Calculated properties

Ni2AgIn2 (space group P-3m1), (0001) slab, thickness t = 10.4 Å by r2SCAN+rVV10 (remark: doubtful: it includes the strain energy of another functional's geometry) => surface energy per unit area 1.36 J/m^2
Nb6WIr (space group Amm2), Sn substituting for Nb (site 2 of 4), 16.7% Sn by r2SCAN+SOC => density of states N(E) averaged over approximately EF ± 0.4 eV 0.697 states/eV per atom
MgCd2ZnTe2S2 (space group Cmm2) by PET-OMAD-S (machine-learned potential) => GH 16.91 GPa, Young's modulus E in the Hill approximation 45.51 GPa, frequency of the highest optical mode at Γ in the computed cell 306.9 cm-1, mixing energy relative to MgCd2ZnTe4 and MgCd2ZnS4 in the P-42m structure 41.74 meV per atom, ν_VRH 0.346, longitudinal sound velocity vl (polycrystalline) 3.850 km/s
MgSc3Au2 (space group P4/mmm), (1 0 1) slab, thickness t = 13.0 Å by DFT (LDA) => WF 3.88 eV
Pb8Sn2S5Se5 (space group P-1), Sb substituting for Sn, 1 in 4 by DFT (LDA) (remark: doubtful: it includes the strain energy of another functional's geometry) => substitution energy E_sub 0.92 eV
SrAu2Ga (space group P63/mmc) by DFT-PBEsol (remark: without LO-TO splitting) => top zone-centre optical mode 168 cm-1
In3Cu2Co2Sb3 (space group P3m1), Ru substituting for Co (next to 1 Cu, 1 In and 6 Sb), 1 in 6 by DFT-PBEsol => density of states N(E) averaged over approximately EF ± 0.4 eV 0.469 states/eV per atom
cubic BaMoO3 by DFT (LDA) => density of states N(E) averaged over approximately EF ± 0.4 eV 0.376 states/eV per atom